TaNi$_6$Zn (P4/mmm, tetragonal), $\mathrm{V_{Ta}}$[0] defect, 32 atoms per supercell, pure elements as reference | MACE-MPA-0 (machine-learned potential) | formation energy: 3.70 eV
BaAu3Si (I4mm), neutral C interstitial, 25-atom cell, from the pure elements | HSE06 hybrid DFT (remark: doubtful: it includes the strain energy of another functional's geometry) | formation energy: 4.89 eV
Nb5S2 (P-1), neutral C interstitial, 28-atom cell, S-rich | r2SCAN meta-GGA | formation energy: -0.66 eV
TiIrP (Pnma, orthorhombic), $\mathrm{Ti_{Ir}}$[0] defect, 24 atoms per supercell, pure elements as reference | r2SCAN meta-GGA | formation energy: 0.40 eV
SnGe$_7$ (Imm2, orthorhombic), $\mathrm{V_{Ge}}$[0] defect (site 5 of 7), Ge-rich limit, 32-atom supercell | r2SCAN meta-GGA | formation energy: 2.02 eV
K$_4$CdCl$_6$ (R-3c, rhombohedral), $\mathrm{V_{K}}$[0] defect (6-fold site), 44 atoms per supercell, pure elements as reference | PET-OMat-S (machine-learned potential) | formation energy: 3.50 eV
Cd$_2$ZnSSe$_2$ (Pm, monoclinic), $\mathrm{V_{Cd}}$[0] defect (site 2 of 4), 48 atoms per supercell, pure elements as reference | PBEsol+D3(BJ) (remark: doubtful: it includes the strain energy of another functional's geometry) | formation energy: 3.21 eV
Pb3SnSSe3 (P1), neutral S-on-Pb antisite (site 2 of 3), 32-atom cell, from the pure elements | GGA-PBEsol | formation energy: 2.17 eV
PtPdAgB (R3m, rhombohedral), $\mathrm{V_{Pt}}$[0] defect, 28 atoms per supercell, pure elements as reference | r2SCAN meta-GGA | formation energy: 1.38 eV
BaCuCrAs2 (I-4m2, No. 119), neutral antisite Cr on the As sublattice, relative to the pure elements, supercell of 25 atoms | GGA-PBEsol (remark: doubtful) | formation energy: 3.55 eV
Sn$_4$S$_3$Se$_4$Te (Pm, monoclinic), $\mathrm{V_{Sn}}$[0] defect (next to 4 S and 2 Se), 24 atoms per supercell, pure elements as reference | r2SCAN meta-GGA (remark: doubtful: it includes the strain energy of another functional's geometry) | formation energy: 4.28 eV
In$_3$GaAl$_3$P$_7$ (Cm, monoclinic), $\mathrm{V_{P}}$[0] defect (site 3 of 7), 42 atoms per supercell, pure elements as reference | DFT-LDA (remark: doubtful: it includes the strain energy of another functional's geometry) | formation energy: 4.00 eV
MgHgTe$_2$ (P-4m2, tetragonal), $\mathrm{V_{Mg}}$[0] defect, 32 atoms per supercell, pure elements as reference | AM05 (remark: doubtful: it includes the strain energy of another functional's geometry) | formation energy: 3.14 eV
InAsS$_3$, $\mathrm{As_{S}}$[0] defect (next to 2 As and 1 In) in a sheet, 20 atoms per supercell, pure elements as reference | DFT-LDA (remark: doubtful: it includes the strain energy of another functional's geometry) | formation energy: 1.45 eV
Cd2SSe (Pm), neutral Li interstitial, 24-atom cell, from the pure elements | optPBE-vdW (remark: doubtful: it includes the strain energy of another functional's geometry) | formation energy: -0.37 eV
W2Mo2S5Te3 (Pm), neutral W-on-Mo antisite (next to 4 S and 2 Te), 24-atom cell, from the pure elements | HSE06 hybrid DFT (remark: doubtful: it includes the strain energy of another functional's geometry) | formation energy: 0.34 eV
Cd$_7$HgS$_7$Se (R3m, rhombohedral), $\mathrm{S_{i}}$[0] defect, 48 atoms per supercell, pure elements as reference | HSE06 hybrid DFT | formation energy: 1.58 eV
CrNi$_{14}$Ga (P4/mmm, tetragonal), $\mathrm{Ga_{Ni}}$[0] defect (site 2 of 5), 32 atoms per supercell, pure elements as reference | mBEEF (remark: doubtful: it includes the strain energy of another functional's geometry) | formation energy: -1.47 eV
Ba$_4$RhO$_6$ (I4/mmm, tetragonal), $\mathrm{V_{O}}$[0] defect (next to 1 Rh), 33 atoms per supercell, pure elements as reference | MACE-MPA-0 (machine-learned potential) | formation energy: 2.80 eV
Co8Pd (I4/mmm), neutral Pd-on-Co antisite (next to 11 Co and 1 Pd), 27-atom cell, Pd-rich | SevenNet-l3i5 (machine-learned potential) | formation energy: 0.51 eV
InAl3As2Sb2 (P-4m2), neutral Al vacancy (next to 2 As and 2 Sb), 32-atom cell, from the pure elements | r²SCAN+SOC (remark: doubtful: it includes the strain energy of another functional's geometry) | formation energy: 3.33 eV
NbMoSi (Pnma, orthorhombic), $\mathrm{V_{Nb}}$[0] defect, 24 atoms per supercell, pure elements as reference | r²SCAN+SOC (remark: doubtful: it includes the strain energy of another functional's geometry) | formation energy: 2.94 eV
TaNbC$_2$ (R3m, rhombohedral), $\mathrm{V_{Nb}}$[0] defect, 28 atoms per supercell, pure elements as reference | GGA-PBEsol | formation energy: 6.54 eV
ZrNi6Ge6 (P-31m), neutral Ge vacancy (site 2 of 3), 39-atom cell, from the pure elements | r2SCAN meta-GGA | formation energy: 1.51 eV
Sc3Ga (Pm-3m), neutral O interstitial, 32-atom cell, Sc-rich | r2SCAN meta-GGA | formation energy: -6.84 eV
Cs$_2$CaCd$_2$S$_4$ (C2/m, monoclinic), $\mathrm{Cu_{i}}$[0] defect, 36 atoms per supercell, pure elements as reference | r²SCAN+rVV10 | formation energy: 2.25 eV
HfTa3C2 (P63/mmc), neutral Ta interstitial, 48-atom cell, from the pure elements | SOGGA (remark: doubtful: it includes the strain energy of another functional's geometry) | formation energy: 5.66 eV
In$_4$AlP$_4$Sb (Imm2, orthorhombic), $\mathrm{Li_{i}}$[0] defect, 30 atoms per supercell, pure elements as reference | HSE06 hybrid DFT (remark: doubtful: it includes the strain energy of another functional's geometry) | formation energy: 0.46 eV
Zr8C3N5 (Cm), neutral C vacancy (site 3 of 3), 48-atom cell, from the pure elements | r2SCAN meta-GGA | formation energy: 1.73 eV
V$_3$Pt$_4$Ni (Pmmm, orthorhombic), neutral vanadium antisite on the nickel site, 32 atoms per supercell, pure elements as reference | r2SCAN meta-GGA | formation energy: -0.89 eV
W$_5$MoIr$_5$Cu (Pm, monoclinic), $\mathrm{V_{W}}$[0] defect (site 1 of 5), 24 atoms per supercell, pure elements as reference | HSE06 hybrid DFT (remark: doubtful: it includes the strain energy of another functional's geometry) | formation energy: 3.77 eV
WCrB (Immm), neutral W-on-Cr antisite, 30-atom cell, from the pure elements | GGA-PBEsol | formation energy: 1.08 eV